DFT results

- stannite-type Cu$_2$ZnSnSe$_4$, neutral O$_{\mathrm{i}}$, 32 atoms per supercell, pure elements as reference: PBE formation energy E$_f$ -0.10 eV
- orthorhombic ordered W$_{0.2}$Mo$_{0.8}$C (Amm2), neutral Vac$_{\mathrm{C}}$ (site 1 of 3), 30 atoms per supercell, pure elements as reference: SevenNet-l3i5 (machine-learned potential) formation energy E$_f$ 1.61 eV
- hexagonal TaC (P6$_3$/mmc), neutral Ta$_{\mathrm{i}}$, 32-atom cell, C-rich growth conditions: BLYP (remark: doubtful: it includes the strain energy of another functional's geometry) formation energy E$_f$ 7.81 eV
- monoclinic ordered Si$_{0.875}$Ge$_{0.125}$ (Cm), neutral Vac$_{\mathrm{Ge}}$, 32-atom cell, Ge-rich growth conditions: r²SCAN (remark: doubtful: the cell, or its vacuum, may be too small for this result) formation energy E$_f$ 3.04 eV
- tetragonal ordered CdTe$_{0.5}$S$_{0.5}$ (P$\bar{4}$m2), neutral S$_{\mathrm{Te}}$, 32 atoms per supercell, pure elements as reference: LDA (remark: doubtful: it includes the strain energy of another functional's geometry) formation energy E$_f$ -0.66 eV
- GaAlAs2 (P3m1), neutral As vacancy (site 4 of 6), 48-atom cell, from the pure elements: r²SCAN (remark: doubtful: it includes the strain energy of another functional's geometry) formation energy E$_f$ 4.26 eV
- rhombohedral RuRh (R$\bar{3}$m), neutral Vac$_{\mathrm{Ru}}$, 32-atom cell, Ru-rich growth conditions: PBE formation energy E$_f$ 1.96 eV
- GaAl4Sb5 (Imm2), neutral Sb interstitial, 30-atom cell, from the pure elements: r²SCAN formation energy E$_f$ 3.56 eV